| Compound | Case | Method | Remark | Heat of reaction at 298 K (ΔH) [eV] |
|---|---|---|---|---|
| deposition reaction Ni(CH2CHCH2)2 + Si2H6 → NiSi2 + 3 C2H2 + 5 H2 (solid NiSi2, all other species gaseous) | - | CCSD(T) with measured sublimation enthalpies and rev-vdW-DF2's formation energy of the solid | - | 3.59 |
| reaction Ru(EtCp)2(g) + 2 CH3OH(g) + 15 O2(g) → Ru(s) + 16 CO2(g) + 13 H2(g) | - | ωB97M-V with measured sublimation enthalpies | this method missed its lab check | -60.50 |
| reaction 2 Ru(chd)(CO)3(g) + Si3H8(g) → Ru2Si3(s) + 2 C6H6(g) + 6 CO(g) + 6 H2(g) | chd: 1,3-cyclohexadiene | ωB97M(2) with measured sublimation enthalpies and rev-vdW-DF2's formation energy of the solid | the same calculation in ωB97M-V missed its lab check | 0.10 |
| reaction 2 Rh(acac)(CO)2(g) + 5 Al(CH3)3(g) → Rh2Al5(s) + 2 CH3CCC(CH3)O(g) + 13/2 C2H2(g) + 6 CO(g) + 17 H2(g) | acac: acetylacetonate | ωB97M(2) with measured sublimation enthalpies and rev-vdW-DF2's formation energy of the solid | the same calculation in ωB97M-V missed its lab check | 22.00 |